{"compound": "3C-CSi", "space_group": "F-43m, #216", "system": "Ag(C) center, +3 charge state, 1 × 10²⁰ defects per cm³, at 300 K within the relaxation time approximation, excluding scattering by free carriers", "method": "r²SCAN + T-matrix and Boltzmann transport", "remark": "this method missed its lab check on dopants that give free carriers; the defect's scattering is probably a little low", "phonon frequency at 50% cumulative lattice thermal conductivity [THz]": 4.7, "cutoff phonon mean free path for 50% accumulation of κ_lat [nm]": 290}
{"compound": "cubic BN", "system": "F(i) center, -1 charge state, 1 × 10²⁰ defects per cm³, at 300 K within the relaxation time approximation, excluding scattering by free carriers", "method": "r²SCAN + T-matrix and Boltzmann transport", "remark": "this method missed its lab check on dopants that give free carriers; the defect's scattering is probably a little low", "phonon frequency at 50% cumulative lattice thermal conductivity [THz]": 5.6, "cutoff phonon mean free path for 50% accumulation of κ_lat [nm]": 520}
{"compound": "wurtzite AlN", "space_group": "P6_3mc, #186", "system": "Se(N) center, -1 charge state, 1 × 10²⁰ defects per cm³, at 300 K within the relaxation time approximation, excluding scattering by free carriers", "method": "r²SCAN + T-matrix and Boltzmann transport", "remark": "this method missed its lab check on dopants that give free carriers; the defect's scattering is probably a little low", "phonon frequency at 50% cumulative lattice thermal conductivity [THz]": 2.8, "cutoff phonon mean free path for 50% accumulation of κ_lat [nm]": 610}
{"compound": "rhombohedral GaInO4Zn", "space_group": "R3m, #160", "system": "vacancy on O's site, BTE-RTA, 300 K, ordered crystal model, O site in a 1 Ga/3 Zn coordination shell, defect charge q = +2, N_def = 1×10^20 cm^-3, phonon-electron scattering omitted", "method": "r²SCAN + T-matrix and Boltzmann transport", "remark": "this method missed its lab check on dopants that give free carriers; the defect's scattering is probably a little low; the real, disordered material conducts heat much less well; a lower structure may have been missed; this charge state may not be the stable one", "phonon frequency at 50% cumulative lattice thermal conductivity [THz]": 1.3, "cutoff phonon mean free path for 50% accumulation of κ_lat [nm]": 260}
{"compound": "ZB AsGa", "system": "Fe(Ga) center, neutral defect with 5 unpaired electrons, concentration 1 × 10²⁰ cm⁻³, T = 300 K, RTA", "method": "r²SCAN + T-matrix and Boltzmann transport", "remark": "this method missed its lab check; leaves out scattering by the defect's spin or reorientation; the change in the bonds probably reaches beyond the atoms calculated", "phonon frequency at 50% cumulative lattice thermal conductivity [THz]": 1.7, "cutoff phonon mean free path for 50% accumulation of κ_lat [nm]": 170}
{"compound": "zinc blende Ge0.5Si0.5", "system": "B(i) center, modeled as ordered, q = +1 defects at 1E20/cm³, 300 K, single-mode relaxation-time approximation, no phonon scattering by electrons or holes", "method": "HSE06 (partly with r²SCAN force constants) + T-matrix and Boltzmann transport", "remark": "the same calculation in r2SCAN missed its lab check on dopants that give free carriers; from a small supercell, whose images affect the defect strongly; the real, disordered material conducts heat much less well", "phonon frequency at 50% cumulative lattice thermal conductivity [THz]": 1.7, "cutoff phonon mean free path for 50% accumulation of κ_lat [nm]": 1200}
{"compound": "zinc-blende InP", "space_group": "F-43m", "system": "interstitial H, charge +1, no free-carrier scattering, 1e20 defects/cm³, 300 K, relaxation-time approximation", "method": "PBEsol (partly with r²SCAN force constants) + T-matrix and Boltzmann transport", "remark": "the same calculation in r2SCAN missed its lab check on dopants that give free carriers; the defect's scattering is probably a little low; rough, as an atom is too loosely held to be harmonic", "phonon frequency at 50% cumulative lattice thermal conductivity [THz]": 1.6, "cutoff phonon mean free path for 50% accumulation of κ_lat [nm]": 150}
{"compound": "zinc blende AsIn", "system": "F(i) center, -1 charge state, 1 × 10²⁰ defects per cm³, at 300 K within the relaxation time approximation, excluding scattering by free carriers", "method": "HSE06 (partly with r²SCAN force constants) + T-matrix and Boltzmann transport", "remark": "the same calculation in r2SCAN missed its lab check on dopants that give free carriers; the defect's scattering is probably a little low", "phonon frequency at 50% cumulative lattice thermal conductivity [THz]": 0.98, "cutoff phonon mean free path for 50% accumulation of κ_lat [nm]": 470}
{"compound": "c-Si", "system": "Ir(Si) center, neutral charge state, 1 unpaired electron, defect concentration 1 × 10²⁰ cm⁻³, T = 300 K, RTA", "method": "PBEsol (partly with r²SCAN force constants) + T-matrix and Boltzmann transport", "remark": "the same calculation in r2SCAN missed its lab check; leaves out scattering by the defect's spin or reorientation; rough, as its electronic state depends on the k-points", "phonon frequency at 50% cumulative lattice thermal conductivity [THz]": 3.1, "cutoff phonon mean free path for 50% accumulation of κ_lat [nm]": 72}
{"compound": "diamond (C)", "system": "Sn(C) center, 1e20 neutral defects per cm³ at 300 K, in the relaxation time approximation", "method": "r²SCAN + T-matrix and Boltzmann transport", "remark": "this method missed its lab check", "phonon frequency at 50% cumulative lattice thermal conductivity [THz]": 13, "cutoff phonon mean free path for 50% accumulation of κ_lat [nm]": 120}
{"compound": "sapphire (Al2O3)", "system": "In(Al) center, 1e20 neutral defects per cm³ at 300 K, in the relaxation time approximation", "method": "PBEsol (partly with r²SCAN force constants) + T-matrix and Boltzmann transport", "remark": "the same calculation in r2SCAN missed its lab check", "phonon frequency at 50% cumulative lattice thermal conductivity [THz]": 5.0, "cutoff phonon mean free path for 50% accumulation of κ_lat [nm]": 36}
{"compound": "cubic BAs", "space_group": "F-43m", "system": "P on B's site, charge +2, no free-carrier scattering, 1e20 defects/cm³, 300 K, relaxation-time approximation", "method": "PBEsol (partly with r²SCAN force constants) + T-matrix and Boltzmann transport", "remark": "the same calculation in r2SCAN missed its lab check on dopants that give free carriers; from a small supercell, whose images affect the defect strongly", "phonon frequency at 50% cumulative lattice thermal conductivity [THz]": 4.6, "cutoff phonon mean free path for 50% accumulation of κ_lat [nm]": 350}
{"compound": "α-Ga2O3", "space_group": "R-3c, #167", "system": "F(O) center, +1 charge state, 1 × 10²⁰ defects per cm³, at 300 K within the relaxation time approximation, excluding scattering by free carriers", "method": "PBEsol (partly with r²SCAN force constants) + T-matrix and Boltzmann transport", "remark": "the same calculation in r2SCAN missed its lab check on dopants that give free carriers; the defect's scattering is probably a little low", "phonon frequency at 50% cumulative lattice thermal conductivity [THz]": 2.5, "cutoff phonon mean free path for 50% accumulation of κ_lat [nm]": 65}
{"compound": "hexagonal GaN", "system": "O(N) center, +1 charge state, 1 × 10²⁰ defects per cm³, at 300 K within the relaxation time approximation, excluding scattering by free carriers", "method": "PBEsol (partly with r²SCAN force constants) + T-matrix and Boltzmann transport", "remark": "the same calculation in r2SCAN missed its lab check on dopants that give free carriers; the defect's scattering is probably a little low", "phonon frequency at 50% cumulative lattice thermal conductivity [THz]": 2.7, "cutoff phonon mean free path for 50% accumulation of κ_lat [nm]": 550}
{"compound": "beta-N4Si3", "system": "Se(N) center, 2c position of the N sublattice (on the triad axis), defect charge +1, 1E20 defects/cm3, 300 K, relaxation-time approx., free-carrier scattering not included", "method": "PBEsol (partly with r²SCAN force constants) + T-matrix and Boltzmann transport", "remark": "the same calculation in r2SCAN missed its lab check on dopants that give free carriers; the defect's scattering is probably a little low; this method makes the pure crystal's conductivity far too high", "phonon frequency at 50% cumulative lattice thermal conductivity [THz]": 4.7, "cutoff phonon mean free path for 50% accumulation of κ_lat [nm]": 86}
{"compound": "cubic AlAs", "system": "B(As) center, -2 charge state, 1 × 10²⁰ defects per cm³, at 300 K within the relaxation time approximation, excluding scattering by free carriers", "method": "r²SCAN + T-matrix and Boltzmann transport", "remark": "this method missed its lab check on dopants that give free carriers; the defect's scattering is probably a little low", "phonon frequency at 50% cumulative lattice thermal conductivity [THz]": 1.9, "cutoff phonon mean free path for 50% accumulation of κ_lat [nm]": 370}
{"compound": "bixbyite In2O3", "system": "Pd(In) center, S6 site of the In sublattice, net charge +1, 1x10^20 defects per cm^3, RTA solution at 300 K, ignoring scattering by free electrons and holes", "method": "r²SCAN + T-matrix and Boltzmann transport", "remark": "this method missed its lab check on dopants that give free carriers; the defect's scattering is probably a little low", "phonon frequency at 50% cumulative lattice thermal conductivity [THz]": 1.5, "cutoff phonon mean free path for 50% accumulation of κ_lat [nm]": 120}
{"compound": "cubic MgO", "space_group": "Fm-3m, #225", "system": "B(i) center, +3 charge state, 1 × 10²⁰ defects per cm³, at 300 K within the relaxation time approximation, excluding scattering by free carriers", "method": "r²SCAN + T-matrix and Boltzmann transport", "remark": "this method missed its lab check on dopants that give free carriers; the defect's scattering is probably a little low", "phonon frequency at 50% cumulative lattice thermal conductivity [THz]": 5.2, "cutoff phonon mean free path for 50% accumulation of κ_lat [nm]": 32}